First-principles data

Crystal & Space group & Method & Result \\
\hline
irarsite (IrAsS) & P213 & r²SCAN & electron density-of-states effective mass 0.66 m₀; conduction band effective density of states N$_c$ at 300 K 1.3e+19 cm⁻³; energy separation between the two lowest conduction bands 0.41 eV; effective mass of a hole (m*$_h$) 0.63 m₀; hole density-of-states effective mass 3.3 m₀; effective density of states in the valence band at 300 K 1.5e+20 cm⁻³ \\
C$_{14}$H$_{12}$MnNO$_3$ & No. 2 & r2SCAN+rVV10 & electron density-of-states effective mass 12 m₀; conduction band effective density of states N$_c$ at 300 K 9.8e+20 cm⁻³; energy separation between the two lowest conduction bands 0.01 eV; effective mass of a hole (m*$_h$) 10 m₀; hole density-of-states effective mass 11 m₀; effective density of states in the valence band at 300 K 8.8e+20 cm⁻³ \\
LiNa$_3$TeO$_5$ & No. 2 & r²SCAN & electron density-of-states effective mass 0.50 m₀; conduction band effective density of states N$_c$ at 300 K 8.7e+18 cm⁻³; energy separation between the two lowest conduction bands 1.53 eV; effective mass of a hole (m*$_h$) 9.6 m₀; hole density-of-states effective mass 16 m₀; effective density of states in the valence band at 300 K 1.6e+21 cm⁻³ \\
CaN$_2$H$_6$Br$_2$ & No. 12 & r2SCAN+rVV10 & electron density-of-states effective mass 0.42 m₀; conduction band effective density of states N$_c$ at 300 K 6.7e+18 cm⁻³; energy separation between the two lowest conduction bands 0.79 eV; effective mass of a hole (m*$_h$) 2.2 m₀; hole density-of-states effective mass 2.4 m₀; effective density of states in the valence band at 300 K 9.2e+19 cm⁻³ \\
cobalt aluminum selenide CoAl$_2$Se$_4$ & No. 166 & r2SCAN+rVV10 & electron density-of-states effective mass 4.6 m₀; conduction band effective density of states N$_c$ at 300 K 2.4e+20 cm⁻³; CB1–CB2 separation within the CBM spin channel 0.04 eV; effective mass of a hole (m*$_h$) 1.2 m₀; hole density-of-states effective mass 2.0 m₀; effective density of states in the valence band at 300 K 7.1e+19 cm⁻³ \\
lanthanum gallium vanadium oxide LaGaV$_2$O$_8$ & No. 164 & r²SCAN & electron density-of-states effective mass 11 m₀; conduction band effective density of states N$_c$ at 300 K 9.5e+20 cm⁻³; energy separation between the two lowest conduction bands 0.05 eV; effective mass of a hole (m*$_h$) 2.1 m₀; hole density-of-states effective mass 3.3 m₀; effective density of states in the valence band at 300 K 1.5e+20 cm⁻³ \\
sodium lithium lanthanum arsenide NaLi$_2$LaAs$_2$ & No. 164 & r²SCAN & electron density-of-states effective mass 1.4 m₀; conduction band effective density of states N$_c$ at 300 K 4e+19 cm⁻³; energy separation between the two lowest conduction bands 1.21 eV; effective mass of a hole (m*$_h$) 0.52 m₀; hole density-of-states effective mass 0.98 m₀; effective density of states in the valence band at 300 K 2.5e+19 cm⁻³ \\
tetragonal perovskite SnTiO$_3$ & No. 99 & r²SCAN & electron density-of-states effective mass 3.7 m₀; conduction band effective density of states N$_c$ at 300 K 1.8e+20 cm⁻³; energy separation between the two lowest conduction bands 0.91 eV; effective mass of a hole (m*$_h$) 0.56 m₀; hole density-of-states effective mass 1.0 m₀; effective density of states in the valence band at 300 K 2.6e+19 cm⁻³ \\
C$_7$H$_{18}$Br$_2$N$_4$OPdS & No. 2 & r2SCAN+rVV10 & electron density-of-states effective mass 7.5 m₀; conduction band effective density of states N$_c$ at 300 K 5.2e+20 cm⁻³; energy separation between the two lowest conduction bands 0.03 eV; effective mass of a hole (m*$_h$) 19 m₀; hole density-of-states effective mass 13 m₀; effective density of states in the valence band at 300 K 1.1e+21 cm⁻³ \\
K2BaHg2Se4 & C2/m & r2SCAN+rVV10 & electron density-of-states effective mass 0.22 m₀; conduction band effective density of states N$_c$ at 300 K 2.5e+18 cm⁻³; energy separation between the two lowest conduction bands 0.66 eV; effective mass of a hole (m*$_h$) 1.1 m₀; hole density-of-states effective mass 3.3 m₀; effective density of states in the valence band at 300 K 1.5e+20 cm⁻³ \\
C$_7$H$_{14}$Cl$_2$N$_4$O$_2$Zn & No. 2 & r2SCAN+rVV10 & electron density-of-states effective mass 8.9 m₀; conduction band effective density of states N$_c$ at 300 K 6.7e+20 cm⁻³; energy separation between the two lowest conduction bands 0.00 eV; effective mass of a hole (m*$_h$) 33 m₀; hole density-of-states effective mass 13 m₀; effective density of states in the valence band at 300 K 1.2e+21 cm⁻³ \\
K2SbF6 & P42/mnm & r²SCAN & electron density-of-states effective mass 4.6 m₀; conduction band effective density of states N$_c$ at 300 K 2.5e+20 cm⁻³; CB1–CB2 separation within the CBM spin channel 0.00 eV; effective mass of a hole (m*$_h$) 8.7 m₀; hole density-of-states effective mass 9.7 m₀; effective density of states in the valence band at 300 K 7.6e+20 cm⁻³ \\
C12H12CoS & C2 & r2SCAN+rVV10 & electron density-of-states effective mass 6.4 m₀; conduction band effective density of states N$_c$ at 300 K 4e+20 cm⁻³; energy separation between the two lowest conduction bands 0.00 eV; effective mass of a hole (m*$_h$) 9.0 m₀; hole density-of-states effective mass 11 m₀; effective density of states in the valence band at 300 K 8.8e+20 cm⁻³ \\
sodium calcium vanadium fluoride NaCaVF$_6$ & No. 102 & HSE06 & electron density-of-states effective mass 23 m₀; conduction band effective density of states N$_c$ at 300 K 2.8e+21 cm⁻³; effective mass of a hole (m*$_h$) 38 m₀; hole effective mass along the lightest direction 25 m₀; hole density-of-states effective mass 16 m₀; effective density of states in the valence band at 300 K 1.6e+21 cm⁻³ \\
C$_{13}$H$_{18}$ClNO$_2$S & No. 2 & r2SCAN+rVV10 & electron density-of-states effective mass 9.5 m₀; conduction band effective density of states N$_c$ at 300 K 7.4e+20 cm⁻³; energy separation between the two lowest conduction bands 0.02 eV; effective mass of a hole (m*$_h$) 12 m₀; hole density-of-states effective mass 9.1 m₀; effective density of states in the valence band at 300 K 6.9e+20 cm⁻³ \\
ReF7 & P-1 & r2SCAN+rVV10 & electron density-of-states effective mass 11 m₀; conduction band effective density of states N$_c$ at 300 K 9.5e+20 cm⁻³; energy separation between the two lowest conduction bands 0.01 eV; effective mass of a hole (m*$_h$) 29 m₀; hole density-of-states effective mass 23 m₀; effective density of states in the valence band at 300 K 2.7e+21 cm⁻³ \\
ordered LaI$_{0.5}$Cl$_{2.5}$ & No. 6 & r2SCAN+rVV10 & electron density-of-states effective mass 22 m₀; conduction band effective density of states N$_c$ at 300 K 2.6e+21 cm⁻³; energy separation between the two lowest conduction bands 0.00 eV; effective mass of a hole (m*$_h$) 2.9 m₀; hole density-of-states effective mass 3.6 m₀; effective density of states in the valence band at 300 K 1.7e+20 cm⁻³ \\
iron neptunium oxide FeNpO$_4$ & No. 14 & r2SCAN+U & electron density-of-states effective mass 6.5 m₀; conduction band effective density of states N$_c$ at 300 K 4.1e+20 cm⁻³; CB1–CB2 separation within the CBM spin channel 0.06 eV; effective mass of a hole (m*$_h$) 5.2 m₀; hole density-of-states effective mass 12 m₀; effective density of states in the valence band at 300 K 1.1e+21 cm⁻³ \\
Ac2MgVO6 & R-3 & r2SCAN+U & electron density-of-states effective mass 13 m₀; conduction band effective density of states N$_c$ at 300 K 1.2e+21 cm⁻³; CB1–CB2 separation within the CBM spin channel 0.00 eV; ΔE from CBM to opposite-spin CBM 0.66 eV; effective mass of a hole (m*$_h$) 17 m₀; hole density-of-states effective mass 19 m₀ \\
yttrium silver zirconium sulfide YAgZrS$_4$ & No. 74 & r²SCAN & electron density-of-states effective mass 0.43 m₀; conduction band effective density of states N$_c$ at 300 K 7.1e+18 cm⁻³; energy separation between the two lowest conduction bands 0.26 eV; effective mass of a hole (m*$_h$) 0.57 m₀; hole density-of-states effective mass 0.75 m₀; effective density of states in the valence band at 300 K 1.6e+19 cm⁻³ \\
magnesium mercury platinum oxide MgHgPtO$_4$ & No. 74 & r²SCAN & electron density-of-states effective mass 0.50 m₀; conduction band effective density of states N$_c$ at 300 K 8.9e+18 cm⁻³; energy separation between the two lowest conduction bands 0.92 eV; effective mass of a hole (m*$_h$) 2.3 m₀; hole density-of-states effective mass 2.3 m₀; effective density of states in the valence band at 300 K 8.9e+19 cm⁻³ \\
MnNaICl$_2$ & No. 11 & r2SCAN+U+rVV10 & electron density-of-states effective mass 11 m₀; conduction band effective density of states N$_c$ at 300 K 8.7e+20 cm⁻³; CB1–CB2 separation within the CBM spin channel 0.03 eV; effective mass of a hole (m*$_h$) 1.4 m₀; hole density-of-states effective mass 4.6 m₀; effective density of states in the valence band at 300 K 2.5e+20 cm⁻³ \\
rubidium tungsten fluoride Rb$_2$WF$_7$ & No. 15 & r2SCAN+U & electron density-of-states effective mass 17 m₀; conduction band effective density of states N$_c$ at 300 K 1.8e+21 cm⁻³; CB1–CB2 separation within the CBM spin channel 0.00 eV; ΔE from CBM to opposite-spin CBM 0.54 eV; hole density-of-states effective mass 14 m₀; effective density of states in the valence band at 300 K 1.3e+21 cm⁻³ \\
sodium thallium indium chloride Na$_2$TlInCl$_6$ & No. 146 & r2SCAN+rVV10 & electron density-of-states effective mass 5.8 m₀; conduction band effective density of states N$_c$ at 300 K 3.5e+20 cm⁻³; energy separation between the two lowest conduction bands 1.41 eV; effective mass of a hole (m*$_h$) 4.3 m₀; hole density-of-states effective mass 9.6 m₀; effective density of states in the valence band at 300 K 7.4e+20 cm⁻³ \\
OsAg$_3$Cl$_2$F$_6$ & No. 12 & r²SCAN & electron density-of-states effective mass 23 m₀; conduction band effective density of states N$_c$ at 300 K 2.7e+21 cm⁻³; CB1–CB2 separation within the CBM spin channel 0.00 eV; effective mass of a hole (m*$_h$) 2.4 m₀; hole density-of-states effective mass 5.5 m₀; effective density of states in the valence band at 300 K 3.2e+20 cm⁻³ \\
KNaNb2O6 & Pm & r²SCAN & electron density-of-states effective mass 0.73 m₀; conduction band effective density of states N$_c$ at 300 K 1.6e+19 cm⁻³; energy separation between the two lowest conduction bands 0.44 eV; effective mass of a hole (m*$_h$) 1.7 m₀; hole density-of-states effective mass 3.9 m₀; effective density of states in the valence band at 300 K 2e+20 cm⁻³ \\
rubidium calcium neptunium chloride RbCaNpCl$_6$ & No. 163 & r2SCAN+rVV10 & electron density-of-states effective mass 17 m₀; conduction band effective density of states N$_c$ at 300 K 1.8e+21 cm⁻³; CB1–CB2 separation within the CBM spin channel 0.00 eV; ΔE from CBM to opposite-spin CBM 0.77 eV; hole density-of-states effective mass 15 m₀; effective density of states in the valence band at 300 K 1.5e+21 cm⁻³ \\
Y$_4$O$_4$Se$_3$ & No. 38 & r²SCAN & electron density-of-states effective mass 0.82 m₀; conduction band effective density of states N$_c$ at 300 K 1.9e+19 cm⁻³; energy separation between the two lowest conduction bands 1.35 eV; effective mass of a hole (m*$_h$) 0.65 m₀; hole density-of-states effective mass 0.94 m₀; effective density of states in the valence band at 300 K 2.3e+19 cm⁻³ \\
δ-tungstic oxide & - & r²SCAN & electron density-of-states effective mass 1.6 m₀; conduction band effective density of states N$_c$ at 300 K 5.2e+19 cm⁻³; energy separation between the two lowest conduction bands 0.00 eV; effective mass of a hole (m*$_h$) 3.0 m₀; hole density-of-states effective mass 6.0 m₀; effective density of states in the valence band at 300 K 3.7e+20 cm⁻³ \\
cesium promethium vanadium oxide Cs$_3$PmV$_2$O$_8$ & No. 164 & r²SCAN & electron density-of-states effective mass 2.1 m₀; conduction band effective density of states N$_c$ at 300 K 7.6e+19 cm⁻³; energy separation between the two lowest conduction bands 0.00 eV; effective mass of a hole (m*$_h$) 5.8 m₀; hole density-of-states effective mass 17 m₀; effective density of states in the valence band at 300 K 1.7e+21 cm⁻³ \\
ZnIBr & Ima2 & r2SCAN+rVV10 & electron density-of-states effective mass 0.60 m₀; conduction band effective density of states N$_c$ at 300 K 1.2e+19 cm⁻³; energy separation between the two lowest conduction bands 0.97 eV; effective mass of a hole (m*$_h$) 1.4 m₀; hole density-of-states effective mass 1.9 m₀; effective density of states in the valence band at 300 K 6.5e+19 cm⁻³ \\
C$_{11}$H$_{11}$NO$_2$ & No. 11 & r2SCAN+rVV10 & electron density-of-states effective mass 4.3 m₀; conduction band effective density of states N$_c$ at 300 K 2.2e+20 cm⁻³; energy separation between the two lowest conduction bands 0.28 eV; effective mass of a hole (m*$_h$) 4.3 m₀; hole density-of-states effective mass 5.2 m₀; effective density of states in the valence band at 300 K 2.9e+20 cm⁻³ \\